Computed values

SnAu2Sb2 (R-3m)
functional: HSE06
computed band gap Eg: 0.00 eV

Ga4NiCo2Y (R-3m), -1.5% uniaxial strain along [0001], other dimensions held
functional: PBEsol
electronic DOS in a window of about ±0.2 eV centered on the Fermi energy: 0.576 states/eV per atom
energy difference ΔE with respect to the unstrained lattice: 1.769 meV/atom
uniaxial stress (tension positive): -2.640 GPa

NaSbO3 (Cmcm), +2% uniaxial strain along [010], other dimensions held
functional: optB88-vdW
remark: doubtful
harmonic mean of the directional hole effective masses: 1.653 mₑ

C2H6Mg (P21/c), on the lattice of C2H6Zn
functional: AM05
electron effective mass: 0.59 mₑ

BaOsF6 (R-3m), at 10 GPa
functional: PBEsol+SOC
magnetic moment per atom: 0.17 μB/atom

RuMo (R-3m)
functional: r2SCAN
mass density: 11.17 g/cm3
avg. NN distance rNN: 2.746 Å
a-axis length: 2.746 Å
unit-cell parameter c: 13.45 Å
mean bond length between the Ru site and its 12 nearest neighbours: 2.746 Å

Cd4Mg2Se2S3Te (Cm)
functional: GW (G0W0@r²SCAN)
computed band gap Eg: 2.21 eV

Zn3Cd3Se5Te (P3m1)
functional: GLLB-SC
electron effective mass: 0.10 mₑ

Cd4NiLa2Ge2 (I4/mmm)
functional: r2SCAN
E_form: -0.45 eV per atom

In2GeS (Fdd2)
functional: HSE06
computed band gap Eg: 0.63 eV

PbGeO3 (Pmmn)
functional: SCAN
energy at which optical absorption first reaches 10 per micrometre: 3.747 eV
reflectivity at 589 nm: 16.65 %
refractive index n (λ = 589 nm): 2.379
optical extinction coefficient at a wavelength of 589 nm: 0.000
refractive index n (λ = 193 nm): 2.339
optical extinction coefficient at a wavelength of 193 nm: 1.196
expt.: PbGeO3 (phase not stated): refractive index 2.042 (mean index)

NbLa3O7 (Cmcm), +3.6% shear strain between [001] and [100]
functional: MS1
computed minimum vertical band gap: 3.532 eV

ZrAu5Ag2 (I4/mmm)
functional: WC
remark: doubtful: it includes the strain energy of another functional's geometry
E_form: -0.26 eV per atom

NbNa3O8 (I-42m)
functional: r2SCAN
remark: without LO-TO splitting
highest-frequency Γ mode without LO–TO splitting: 908 cm⁻¹

SnV7 (I4/mmm)
functional: HISS
electronic DOS in a window of about ±0.2 eV centered on the Fermi energy: 0.734 states/eV per atom

SrLa2SnO6 (R3)
functional: HSE06
computed band gap Eg: 5.10 eV

Ga2Ru8TaZr5 (P2/m)
functional: HISS
electronic DOS in a window of about ±0.4 eV centered on the Fermi energy: 0.230 states/eV per atom

Sb4MnSe8 (R-3m), +2.4% biaxial strain in the (0001) plane
functional: PBEsol
electronic DOS in a window of about ±0.4 eV centered on the Fermi energy: 0.416 states/eV per atom
spin polarization around the Fermi energy: 14.26 %
maximum spin magnetic moment on a single atom: 3.749 μ_B
energy difference ΔE with respect to the unstrained lattice: 7.136 meV/atom
average of the two in-plane principal stresses (tension taken as positive): 1.891 GPa

L10 RhV, +1.12% shear strain between [110] and [001]
functional: SCAN+rVV10
electronic DOS in a window of about ±0.2 eV centered on the Fermi energy: 1.010 states/eV per atom
average Fermi velocity: 4.562 10⁵ m/s
energy difference ΔE with respect to the unstrained lattice: 0.548 meV/atom
stress in shear: 1.220 GPa

AuCs5O2Te (P4/mmm)
functional: LAK
remark: doubtful
harmonic mean of the directional hole effective masses: 1.971 mₑ

Co6BGe2 (P-62m)
functional: PBEsol
a-axis length: 6.330 Å
unit-cell parameter c: 2.710 Å
mass density: 9.000 g/cm3
avg. NN distance rNN: 2.234 Å

Al4Ga4TeSe7 (P3m1), -1.5% biaxial strain in the (0001) plane
functional: HSE06+D3(BJ)
computed minimum vertical band gap: 1.871 eV

Hf2S3 (C2/m)
functional: SevenNet-0 (machine-learned potential)
incompressibility: 90 GPa

Ni6Pt2LaCaB2 (P6/mmm), +2% biaxial strain in the (0001) plane
functional: TPSS
electronic DOS in a window of about ±0.4 eV centered on the Fermi energy: 0.490 states/eV per atom